First-principles data

Compound & Space group & Theory & Hill-averaged shear modulus G$_H$ [GPa] & VRH-averaged elastic modulus E [GPa] & Elastic stiffness c11 [GPa] & Elastic stiffness c12 [GPa] & Elastic stiffness c13 [GPa] & Elastic stiffness c33 [GPa] \\
\hline
HfNb$_2$CN$_2$ & I4mm & PET-OMat-S (machine-learned potential) & 145.7 & 370.0 & 497.7 & 246.4 & 115.9 & 477.5 \\